| Crystal | Symmetry | Functional | Result | expt. |
|---|---|---|---|---|
| Ca2BiHfO6 | R3 | DFT (r2SCAN) | quadrupole coupling size (Hf) 402 MHz; highest NQR line (Hf) 85.9 MHz | - |
| orthorhombic Hf5Ge2Si2 | Cmce, #64 | DFT (r2SCAN) | electrons per atom (filled shells, Si 3p) 2.9; band centre from the Fermi level (filled shells, Si 3p) -3.46 eV | - |
| tetragonal TbAu2Si2 | I4/mmm, #139 | DFT (r2SCAN) | bulk modulus 128 GPa | - |
| vacancy-ordered double perovskite Cs2PtCl6 | Fm-3m | r²SCAN+rVV10 | shear modulus 9.1 GPa; Young's modulus 22.9 GPa; Poisson ratio 0.26; density 4.30 g/cm³; hydrostatic bulk modulus 16.1 GPa; universal anisotropy index 0.32 | density 4.197 g/cm³ |